First-principles data

Q: What does DFT-r2SCAN give for a neutral Zn vacancy in FeZn2Al6 in P-62m (27-atom cell)?
A: The DOS near EF (about ±0.4 eV) is 0.446 states/eV per atom.

Task: estimate the DFT-HSE06 result for a neutral Co-on-Ni antisite in MoCoNi2 in I4/mmm (36-atom cell).
Answer: DOS near EF (about ±0.4 eV) 0.645 states/eV per atom

Q: What does DFT-r2SCAN give for Hf substituting for Ti in Ti4Co7Ge6 in Im-3m (site fraction 1/8)?
A: The DOS near EF (about ±0.4 eV) is 0.697 states/eV per atom.

Q: What does DFT (LDA) give for Pb substituting for Al in Cu4Al in P213 (x_Pb = 12.5%)?
A: The DOS near EF (about ±0.4 eV) is 0.245 states/eV per atom.

Q: What does HSE06+D3(BJ) give for V substituting for Ta (4-fold site) in Ta2W2S7Te in P1 (1 in 4)?
A: The DOS near EF (about ±0.4 eV) is 0.205 states/eV per atom, the spin polarisation of the electronic states near the Fermi level is -17.55 %, the M_tot per cell is 2.242 μ_B and the largest atomic spin magnetic moment is 1.460 μ_B.

Task: estimate the DFT-r2SCAN result for Au substituting for Pt (site 3 of 3) in NbV4Pt5 in P4/mmm (x_Au = 10%).
Answer: DOS near EF (about ±0.4 eV) 0.776 states/eV per atom

Task: estimate the optB88-vdW result for L12 AuCu3 in Pm-3m.
Answer: DOS near EF (about ±0.4 eV) 0.284 states/eV per atom

Task: estimate the DFT-r2SCAN result for Ca4Zn3Cd in Fmmm.
Answer: DOS near EF (about ±0.4 eV) 0.633 states/eV per atom